Calculated properties

compound  symmetry  system  functional  surface energy [J/m2]
Sn₂Co  I4/mcm  (100) face  r2SCAN  0.83